{"compound": "MgAu2Sn", "space_group": "Fm-3m", "system": "(110) surface, 4.8 Å film", "method": "r2SCAN+SOC", "remark": "doubtful: it includes the strain energy of another functional's geometry", "surface energy [J/m²]": 0.6}